Relaxed structures from a DFT study of Sn on Si's site at the C core of the 90° Shockley partial in SiC (F-43m)

They can include metastable forms and reference structures, such as a clean host or a free molecule. Learned potentials proposed many of the starting structures, and made any amorphous part.

The defect in the dipole's cell (C288Si287Sn), relaxed in r2SCAN:
576
Lattice="15.0888 -15.1411 0.0158 16.9147 15.1411 -0.0209 0 0 12.3218" pbc="T T T"
Si 17.457 -12.286 0.011
C 12.052 -10.414 0.011
Si 13.833 -9.779 0.01
C 8.441 -7.877 0.017
C 13.818 -7.884 0.007
Si 15.6 -7.256 0.007
C 15.629 -5.365 0.01
C 20.926 -5.38 0.002
Si 6.6 -4.692 0.011
Si 17.41 -4.734 0.011
C 22.753 -2.897 0.022
C 27.85 -2.918 0.009
C 6.524 -2.802 0.006
C 17.534 -2.844 0.002
Si 2.875 -2.194 0.011
Si 14.032 -2.198 0.001
C 2.615 -0.308 0.033
C 14.295 -0.315 0.002
Si 0.81 0.322 0.005
Si 6.05 0.36 0.017
C 16.28 2.211 -0.003
C 27.267 2.16 0.008
Si 18.081 2.845 -0.006
Si 29.043 2.83 -0.005
Si 12.826 2.895 -0.002
C 18.155 4.736 0
C 23.548 4.692 0.031
C 12.87 4.761 0.004
Si 25.351 5.336 0.006
Si 9.353 5.366 -0.004
Si 14.632 5.376 0.002
Si 19.95 5.36 0.005
C 9.357 7.21 0.019
C 14.64 7.254 0.005
C 19.967 7.257 0.002
Si 11.115 7.844 0.026
Si 16.404 7.888 -0.001
Si 21.756 7.892 0.007
C 16.368 9.775 -0.004
C 21.731 9.793 -0.004
Si 12.849 10.353 0.016
Si 18.131 10.411 -0.007
C 18.032 12.3 -0.014
Si 14.474 12.908 -0.016
Si 22.708 -4.79 0.066
Si 10.915 0.496 0.137
Si 23.544 2.768 0.07
C 11.116 9.71 0.068
Si 24.525 -2.319 0.172
C 25.059 -0.495 0.611
Si 8.814 0.501 1.165
C 26.593 -0.493 1.319
C 9.409 -2.732 1.448
C 13.052 -12.935 1.548
C 14.737 -10.406 1.549
C 20.031 -10.367 1.53
Si 16.505 -9.771 1.547
C 11.127 -7.886 1.547
C 16.488 -7.885 1.545
C 21.778 -7.883 1.537
Si 12.926 -7.254 1.548
Si 18.259 -7.251 1.543
C 12.959 -5.353 1.549
C 18.287 -5.368 1.543
C 7.548 -5.295 1.547
Si 20.063 -4.752 1.544
Si 9.365 -4.66 1.508
Si 14.762 -4.73 1.548
C 20.148 -2.867 1.539
C 14.875 -2.837 1.548
Si 11.337 -2.154 1.525
Si 16.693 -2.202 1.539
C 22.172 -0.374 1.491
C 16.936 -0.316 1.526
Si 18.761 0.314 1.498
Si 30.174 0.313 1.513
C 3.26 2.229 1.533
C 13.65 2.217 1.539
C 18.96 2.203 1.529
C 8.45 2.315 1.465
Si 15.427 2.849 1.539
Si 20.793 2.815 1.536
Si 4.982 2.904 1.516
Si 10.205 2.935 1.526
C 15.498 4.736 1.541
C 20.845 4.718 1.545
C 26.242 4.669 1.54
C 10.228 4.779 1.543
Si 6.698 5.4 1.507
Si 11.995 5.373 1.546
Si 17.277 5.369 1.54
C 17.294 7.26 1.54
Si 13.757 7.87 1.549
Si 19.073 7.895 1.54
C 19.044 9.79 1.535
Si 15.474 10.395 1.539
Si 20.822 10.434 1.535
C 15.374 12.281 1.525
Si 17.112 12.932 1.524
C 16.888 14.822 1.52
Si 14.813 -12.295 1.551
Si 11.129 -9.803 1.552
Si 23.553 -7.301 1.556
Si 7.543 -7.227 1.56
C 23.55 -5.451 1.583
Si 25.301 -4.841 1.631
C 3.825 -2.811 1.556
Si 21.923 -2.266 1.553
Si 26.968 -2.33 1.556
Si 5.61 -2.143 1.568
C 5.336 -0.257 1.613
C 11.758 -0.304 1.587
Si 3.48 0.344 1.564
Si 13.501 0.326 1.557
Si 26.268 2.73 1.554
Si 22.652 5.336 1.569
C 12 7.236 1.559
C 22.666 7.258 1.55
C 13.731 9.747 1.554
C 25.265 -2.995 1.716
C 24.383 2.112 1.659
Si 23.921 0.237 1.873
C 9.093 -0.279 2.893
Si 8.601 -2.105 3.021
C 29.279 -0.336 3.012
Si 21.339 0.275 3.018
Si 27.402 0.265 2.966
Si 7.579 2.944 3.014
C 7.582 4.799 3.041
C 15.714 -12.926 3.089
Si 17.464 -12.286 3.092
C 12.049 -10.421 3.089
C 17.394 -10.402 3.086
Si 13.832 -9.782 3.087
Si 19.15 -9.76 3.08
C 8.44 -7.882 3.096
C 13.82 -7.887 3.086
C 19.131 -7.888 3.082
Si 15.605 -7.256 3.084
Si 20.896 -7.274 3.079
Si 10.233 -7.23 3.084
C 15.64 -5.366 3.083
C 20.902 -5.415 3.083
C 10.252 -5.302 3.071
Si 22.671 -4.846 3.091
Si 12.074 -4.705 3.086
Si 17.427 -4.734 3.082
Si 6.652 -4.635 3.094
C 22.675 -3.017 3.088
C 27.852 -2.905 3.103
C 12.162 -2.807 3.095
C 17.532 -2.846 3.079
C 6.646 -2.667 3.092
Si 2.868 -2.196 3.089
Si 14.021 -2.191 3.089
Si 19.323 -2.221 3.075
C 2.624 -0.306 3.087
C 14.296 -0.308 3.111
C 19.546 -0.332 3.056
Si 0.823 0.324 3.071
Si 10.867 0.339 3.091
Si 16.104 0.325 3.085
C 11.02 2.226 3.059
C 16.286 2.213 3.077
C 21.656 2.163 3.097
C 27.242 2.164 3.066
C 5.822 2.351 3.068
Si 12.793 2.848 3.075
Si 18.086 2.844 3.073
Si 29.031 2.82 3.061
C 12.853 4.728 3.083
C 18.16 4.738 3.078
C 23.544 4.686 3.13
Si 25.35 5.331 3.087
Si 9.349 5.389 3.073
Si 14.624 5.36 3.081
Si 19.955 5.365 3.083
C 9.347 7.242 3.081
C 14.638 7.241 3.084
C 19.977 7.27 3.08
Si 11.116 7.841 3.101
Si 16.402 7.882 3.081
Si 21.771 7.91 3.086
C 11.104 9.694 3.128
C 16.371 9.77 3.077
C 21.763 9.833 3.076
Si 12.838 10.355 3.094
Si 18.131 10.409 3.074
C 18.028 12.297 3.065
Si 14.468 12.916 3.057
Si 6.014 0.501 3.215
Si 23.531 2.762 3.187
Si 24.357 -2.348 3.268
C 23.844 -0.511 3.734
Si 8.106 0.507 4.249
C 22.303 -0.496 4.404
C 26.733 -0.381 4.55
C 8.44 2.317 4.548
C 13.037 -12.938 4.623
Si 14.807 -12.301 4.628
C 14.732 -10.41 4.629
C 20.03 -10.364 4.63
Si 11.147 -9.78 4.629
Si 16.502 -9.775 4.627
C 11.136 -7.873 4.623
C 16.485 -7.888 4.625
C 21.78 -7.881 4.619
Si 18.256 -7.255 4.621
Si 23.554 -7.291 4.629
Si 7.542 -7.229 4.637
Si 12.931 -7.249 4.624
C 12.964 -5.353 4.619
C 18.281 -5.376 4.622
C 23.552 -5.433 4.617
C 7.548 -5.299 4.633
Si 20.056 -4.766 4.62
Si 9.362 -4.663 4.623
Si 14.765 -4.73 4.62
C 20.133 -2.891 4.618
C 3.808 -2.83 4.624
C 14.881 -2.841 4.622
C 9.402 -2.735 4.619
Si 21.904 -2.323 4.608
Si 26.962 -2.274 4.632
Si 16.694 -2.203 4.618
Si 5.575 -2.144 4.628
C 16.938 -0.317 4.619
Si 3.418 0.336 4.647
Si 13.437 0.337 4.647
Si 18.74 0.318 4.601
Si 30.153 0.31 4.571
C 3.253 2.229 4.622
C 13.638 2.218 4.621
C 18.948 2.208 4.616
Si 15.424 2.846 4.617
Si 20.773 2.829 4.619
Si 26.337 2.808 4.638
Si 4.978 2.909 4.62
Si 10.198 2.889 4.595
C 15.496 4.733 4.622
C 20.838 4.728 4.626
C 26.277 4.713 4.622
C 10.224 4.75 4.602
Si 22.646 5.346 4.649
Si 6.7 5.398 4.592
Si 11.99 5.362 4.623
Si 17.276 5.366 4.62
C 11.998 7.227 4.633
C 17.293 7.256 4.621
C 22.663 7.264 4.63
Si 13.757 7.864 4.624
Si 19.071 7.89 4.621
C 13.734 9.738 4.621
C 19.04 9.783 4.615
Si 15.474 10.396 4.613
Si 20.817 10.424 4.615
C 15.373 12.286 4.602
Si 17.113 12.933 4.602
C 16.889 14.825 4.584
Si 25.311 -4.83 4.677
C 25.28 -2.977 4.74
Si 11.294 -2.156 4.651
C 5.163 -0.282 4.681
C 11.577 -0.273 4.695
C 24.556 2.145 4.743
Si 24.987 0.261 4.957
C 7.825 -0.285 5.96
Si 21.509 0.279 6.041
Si 22.708 -4.79 6.136
Si 19.33 -2.219 6.148
Si 8.319 -2.138 6.093
C 19.632 -0.334 6.1
C 29.361 -0.339 6.127
Si 27.566 0.263 6.083
C 21.687 2.174 6.133
C 5.874 2.254 6.144
Si 7.588 2.93 6.101
C 7.58 4.785 6.126
Si 9.353 5.366 6.137
C 9.358 7.209 6.134
C 18.032 12.3 6.146
Si 14.474 12.908 6.143
C 15.707 -12.927 6.171
Si 17.457 -12.286 6.172
C 12.051 -10.415 6.171
C 17.393 -10.398 6.168
Si 13.833 -9.78 6.17
Si 19.146 -9.744 6.162
C 8.441 -7.878 6.178
C 13.817 -7.885 6.166
C 19.134 -7.87 6.163
Si 15.6 -7.256 6.164
Si 20.905 -7.255 6.16
Si 10.239 -7.239 6.164
C 15.628 -5.365 6.159
C 20.926 -5.38 6.166
C 10.269 -5.327 6.15
Si 6.6 -4.693 6.172
Si 12.086 -4.716 6.161
Si 17.409 -4.735 6.153
C 22.751 -2.897 6.182
C 27.851 -2.919 6.167
C 6.524 -2.802 6.167
C 12.193 -2.825 6.161
C 17.531 -2.845 6.157
Si 2.875 -2.194 6.172
Si 14.032 -2.199 6.162
C 2.615 -0.308 6.193
C 14.295 -0.316 6.164
Si 0.81 0.322 6.165
Si 16.094 0.323 6.152
Si 6.05 0.36 6.177
C 16.279 2.211 6.159
C 27.266 2.158 6.167
C 11.074 2.34 6.153
Si 18.08 2.845 6.155
Si 23.542 2.765 6.225
Si 29.042 2.83 6.155
Si 12.826 2.895 6.161
C 18.155 4.735 6.162
C 23.548 4.689 6.189
C 12.87 4.761 6.166
Si 25.35 5.335 6.166
Si 14.632 5.376 6.164
Si 19.95 5.36 6.166
C 14.64 7.254 6.167
C 19.967 7.257 6.164
Si 11.116 7.842 6.171
Si 16.404 7.888 6.161
Si 21.756 7.892 6.168
C 11.119 9.707 6.184
C 16.368 9.775 6.157
C 21.731 9.792 6.158
Si 12.85 10.352 6.155
Si 18.131 10.411 6.154
Si 24.523 -2.324 6.332
Si 10.915 0.496 6.299
C 25.055 -0.497 6.772
Si 8.814 0.502 7.326
C 23.645 -5.512 7.546
C 26.59 -0.495 7.479
C 9.409 -2.732 7.609
C 22.166 -0.347 7.64
C 8.449 2.316 7.626
C 13.049 -12.936 7.708
Si 14.811 -12.298 7.711
C 14.733 -10.409 7.709
C 20.029 -10.37 7.69
Si 11.129 -9.803 7.713
Si 16.5 -9.776 7.708
C 11.127 -7.886 7.708
C 16.479 -7.89 7.704
C 21.777 -7.881 7.698
Si 12.925 -7.255 7.708
Si 18.246 -7.257 7.701
Si 23.568 -7.331 7.676
Si 7.544 -7.227 7.72
C 12.96 -5.354 7.707
C 18.251 -5.373 7.687
C 7.549 -5.294 7.708
Si 20.014 -4.757 7.686
Si 9.366 -4.66 7.669
Si 14.764 -4.731 7.705
C 20.143 -2.869 7.695
C 3.825 -2.811 7.716
C 14.877 -2.838 7.708
Si 26.969 -2.332 7.714
Si 11.338 -2.153 7.687
Si 16.694 -2.205 7.699
Si 21.91 -2.228 7.692
Si 5.61 -2.143 7.729
C 11.758 -0.302 7.75
C 16.938 -0.318 7.687
Si 3.48 0.343 7.724
Si 13.502 0.326 7.72
Si 18.763 0.313 7.659
Si 30.173 0.312 7.673
C 3.259 2.227 7.694
C 13.65 2.217 7.702
C 18.962 2.202 7.689
Si 26.268 2.732 7.714
Si 15.427 2.849 7.701
Si 20.795 2.813 7.693
Si 4.982 2.901 7.676
Si 10.202 2.941 7.685
C 15.497 4.736 7.703
C 20.846 4.717 7.704
C 26.242 4.67 7.7
C 10.222 4.789 7.698
Si 22.654 5.335 7.729
Si 6.697 5.398 7.667
Si 11.992 5.377 7.705
Si 17.276 5.369 7.702
C 11.992 7.24 7.716
C 17.293 7.26 7.702
C 22.667 7.257 7.711
Si 13.751 7.871 7.708
Si 19.072 7.894 7.702
C 13.72 9.749 7.709
C 19.043 9.789 7.697
Si 15.468 10.395 7.698
Si 20.822 10.433 7.697
C 15.373 12.28 7.685
Si 17.11 12.931 7.685
C 16.886 14.821 7.679
Si 25.337 -4.846 7.751
C 5.336 -0.257 7.774
C 24.383 2.119 7.817
C 25.266 -3 7.874
Si 23.918 0.251 8.029
C 9.093 -0.278 9.053
Si 27.402 0.266 9.127
C 12.047 -10.422 9.25
C 17.384 -10.414 9.247
Si 13.83 -9.784 9.248
Si 19.136 -9.778 9.241
C 13.817 -7.889 9.247
C 19.101 -7.917 9.242
Si 15.6 -7.259 9.245
Si 20.854 -7.307 9.239
Si 10.235 -7.229 9.245
C 20.702 -5.477 9.242
C 15.633 -5.369 9.244
C 10.254 -5.301 9.232
Si 12.077 -4.705 9.247
Si 17.415 -4.738 9.243
C 17.532 -2.849 9.24
C 22.67 -2.839 9.24
Si 2.867 -2.197 9.25
Si 19.324 -2.223 9.236
Si 8.601 -2.104 9.182
C 2.623 -0.307 9.248
C 19.551 -0.333 9.217
C 29.278 -0.336 9.173
Si 0.821 0.321 9.232
Si 16.106 0.323 9.246
Si 21.343 0.286 9.182
C 11.017 2.233 9.22
C 16.287 2.211 9.238
C 27.241 2.166 9.227
C 5.822 2.35 9.229
Si 18.088 2.843 9.234
Si 29.03 2.819 9.222
Si 7.578 2.944 9.175
Si 12.791 2.852 9.236
C 12.849 4.733 9.244
C 18.161 4.737 9.239
C 7.58 4.799 9.202
Si 25.352 5.333 9.248
Si 9.345 5.395 9.234
Si 14.62 5.362 9.243
Si 19.957 5.363 9.243
C 14.632 7.243 9.246
C 9.339 7.252 9.243
C 19.978 7.268 9.241
Si 16.398 7.883 9.242
Si 21.771 7.909 9.246
C 16.364 9.77 9.238
C 21.763 9.832 9.237
Si 18.127 10.408 9.235
C 18.026 12.296 9.226
Si 14.467 12.917 9.217
C 15.71 -12.931 9.25
Si 17.459 -12.293 9.253
C 8.441 -7.88 9.257
Sn 22.674 -4.874 9.251
Si 6.652 -4.635 9.254
C 27.85 -2.903 9.264
C 12.164 -2.807 9.256
C 6.646 -2.668 9.253
Si 14.023 -2.192 9.251
C 14.298 -0.309 9.272
Si 10.866 0.343 9.252
C 21.658 2.171 9.258
Si 23.534 2.767 9.349
C 23.546 4.689 9.291
Si 11.111 7.845 9.263
C 11.093 9.699 9.29
Si 12.832 10.358 9.256
Si 24.374 -2.299 9.429
Si 6.014 0.5 9.376
C 23.855 -0.467 9.901
Si 8.106 0.508 10.41
C 22.309 -0.456 10.586
C 26.736 -0.377 10.713
Si 30.153 0.309 10.732
C 8.439 2.318 10.71
C 16.888 14.823 10.746
C 13.035 -12.939 10.784
Si 14.805 -12.303 10.789
C 14.729 -10.412 10.79
C 20.028 -10.367 10.791
Si 11.148 -9.778 10.791
Si 16.498 -9.779 10.788
C 11.137 -7.871 10.784
C 16.477 -7.892 10.788
C 21.778 -7.879 10.779
Si 18.244 -7.261 10.785
Si 23.568 -7.321 10.831
Si 7.543 -7.228 10.798
Si 12.931 -7.249 10.786
C 12.966 -5.353 10.783
C 18.247 -5.379 10.799
C 7.548 -5.298 10.794
Si 20.01 -4.77 10.799
Si 9.363 -4.662 10.784
Si 14.767 -4.731 10.786
C 20.134 -2.891 10.781
C 3.807 -2.83 10.784
C 14.884 -2.842 10.784
C 9.402 -2.734 10.78
Si 21.898 -2.28 10.786
Si 26.962 -2.271 10.796
Si 11.295 -2.156 10.811
Si 16.697 -2.205 10.781
Si 5.575 -2.144 10.789
C 5.162 -0.283 10.843
C 16.941 -0.319 10.781
Si 3.418 0.334 10.808
Si 13.438 0.338 10.807
Si 18.744 0.317 10.764
C 3.252 2.227 10.783
C 13.638 2.219 10.78
C 18.95 2.208 10.778
Si 15.424 2.846 10.777
Si 20.775 2.829 10.784
Si 26.34 2.816 10.801
Si 4.978 2.907 10.781
Si 10.196 2.896 10.758
C 15.495 4.734 10.781
C 20.839 4.728 10.789
C 26.279 4.718 10.784
C 10.218 4.761 10.769
Si 22.647 5.347 10.811
Si 6.698 5.397 10.754
Si 11.986 5.367 10.787
Si 17.276 5.366 10.78
C 11.99 7.233 10.799
C 17.292 7.256 10.781
C 22.664 7.264 10.792
Si 13.751 7.866 10.788
Si 19.071 7.889 10.781
C 13.722 9.74 10.789
C 19.039 9.782 10.774
Si 15.467 10.396 10.776
Si 20.816 10.424 10.775
C 15.371 12.286 10.764
Si 17.111 12.932 10.764
Si 25.342 -4.83 10.876
C 25.276 -2.972 10.9
C 11.577 -0.272 10.854
C 24.561 2.16 10.91
C 23.642 -5.497 10.974
Si 24.996 0.282 11.126
C 7.825 -0.285 12.121
Si 21.516 0.282 12.217
Si 27.57 0.265 12.245
C 15.707 -12.927 12.332
C 17.393 -10.398 12.329
Si 19.146 -9.744 12.323
C 19.134 -7.87 12.323
Si 20.905 -7.255 12.322
Si 10.239 -7.239 12.326
C 10.269 -5.327 12.312
Si 12.086 -4.716 12.323
C 12.194 -2.825 12.321
Si 19.334 -2.218 12.314
Si 8.319 -2.138 12.253
C 19.636 -0.333 12.264
C 29.363 -0.339 12.289
Si 16.094 0.323 12.312
C 21.688 2.175 12.305
C 5.873 2.254 12.305
C 11.074 2.34 12.313
Si 7.588 2.93 12.262
C 7.58 4.786 12.288
